First-principles data

Compound  Space group  Case  Method  Calculated lowest direct bandgap [eV]
monoclinic BiSb$_{5}$Te$_{9}$  Cm, #8  two-dimensional structure, N = 2 layers  PBE+D3(BJ)  0.438